Calculated properties

Task: estimate the r2SCAN meta-GGA result for Ba2InGa3 (Fmmm).
Answer: interband ε2 (0.5 eV) 24, interband ε2 (0.75 eV) 20, interband ε2 (1 eV) 20, interband ε2 (1.25 eV) 27, interband ε2 (1.5 eV) 17 and interband ε2 (2 eV) 5.5

Q: What does r2SCAN shifted to the HSE06 gap give for B12ClH12K3 (No. 166)?
A: The refractive index at 589 nm (across c) is 1.78 and the refractive index at 589 nm (along c) is 1.77.

Task: estimate the r2SCAN+rVV10 result for Cl8KTlZn2 (No. 12).
Answer: hole mass (along b) 4.0 m_e, hole mass (at 2° from the normal to the bc plane) 9.9 m_e and hole mass (at 2° from c) 16 m_e

Task: estimate the r2SCAN meta-GGA result for CV3Zr3 (No. 227).
Answer: mean Bader basin volume (Zr) 16.1 Å³, mean Bader basin volume (V) 17.7 Å³ and mean Bader basin volume (C) 15.0 Å³